Computed values

Al12MoWTi2 (space group P4/mmm, tetragonal) by PBE => density of states within about 0.4 eV of the Fermi energy 0.347 states/eV per atom
CdSn2ZnO4 (space group Cm, monoclinic), using the ZnSn2GeO4 cell parameters by PBE => conduction-band effective mass 0.24 mₑ
AgCl (space group P63mc, hexagonal) by PBEsol => ρ_calc 4.680 g/cm^3, mean nearest-neighbour (NN) spacing 2.541 Å, cell parameter a 4.195 Å, c lattice constant 6.675 Å, average nearest-neighbor distance at the 4-coordinate Cl site 2.548 Å [observed: AgCl (Fm-3m): density = 5.56 g/cm³ (single crystal, 293 K)]
Mo3HfN4 (space group P2/m, monoclinic), biaxially strained by -2% in the (001) plane by MACE-MPA-0 (machine-learned potential) => E(ε) − E(0) 16.38 meV atom⁻¹, average in-plane stress (tensile positive) -13.04 GPa
AlIn2NP2 (space group P3m1, trigonal) by PBE => bulk modulus K 78 GPa
PbSn3S4 (space group R-3m), at 3 GPa by PBE => volume change -4.926 %
TlMn2O4 (space group Pnma, orthorhombic) by PBE+U => formation energy -1.7 eV/atom
AlGa2PAs2 (space group Pm, monoclinic), biaxially strained by -2% in the (001) plane by HSE06@PBE => calculated lowest direct bandgap 1.799 eV
B20 CoSi (space group P213) by PBE => lowest ω_opt(Γ) (< 0 if imaginary) 188.2 1/cm
NiCs2O2 (space group I4/mmm, tetragonal) by WC => net magnetization 0.4 Bohr magnetons per atom
InAgI2 (space group I4/mcm, tetragonal), biaxially strained by -1% in the (110) plane by r2SCAN => cell volume per atom 34 Å³/atom
GaLuPAs (space group Pmm2, orthorhombic) by HSE06 => calculated energy band gap 0.9 eV
In2SeS (space group P-6m2, hexagonal) by PBE+D3(BJ) => calculated energy band gap 0.5 eV
Cu3Cd2MgO6 (space group P3m1, trigonal) by MACE-MPA-0 (machine-learned potential) => lowest ω_opt(Γ) (< 0 if imaginary) 24.01 1/cm
cubic TiSrO3 (space group Pm-3m, cubic), [110] axis strained by +2%, remaining dimensions unchanged by HSEsol => calculated energy band gap 3.2 eV [observed: unstrained TiSrO3 (Pm-3m): band gap = 3.2 eV (bulk)]
tungstenite (WS2) (space group P63/mmc, hexagonal) by GFN1-xTB (tight binding) (remark: doubtful: it relaxed to a cell whose proportions differ from the given one's by over 8%) => VRH shear modulus G 36.81 GPa, Hill Young's modulus EH 92.50 GPa, elastic modulus C11 204.8 GPa, elastic modulus C12 40.02 GPa, elastic modulus C13 15.22 GPa [observed: WS2 (P63/mmc): Young's modulus = 302.4 GPa (monolayer)]